First-principles data

AgSm3SiS7 (P6_3, no. 173) / r²SCAN / low-frequency dielectric constant: 15.2
SrZnMnP2O8 (P-1, no. 2) / r²SCAN+U and HSE06 / low-frequency dielectric constant: 9.1
CuHo2KSe4 (Cmcm, no. 63) / r²SCAN and r²SCAN+rVV10 / low-frequency dielectric constant: 14.7
Al4C2SeS (I-4, no. 82) / r²SCAN / low-frequency dielectric constant: 10.3
Cu3Ag2F8 (C2/m, no. 12) / r²SCAN and HSE06 / low-frequency dielectric constant: 6.6
FeScIn2O6 (R3) / r²SCAN+U and HSE06 / low-frequency dielectric constant: 16.3
alpha-Bi2Mg3 / r²SCAN and r²SCAN+rVV10 / low-frequency dielectric constant: 29.5
Sr2ZnO3 (C2/c) / r²SCAN / low-frequency dielectric constant: 15.0